Simulation summary

LaSeO [Cmce], on the lattice of LaSO / DFT-HSE06 / calculated band gap E$_g$: 1.4 eV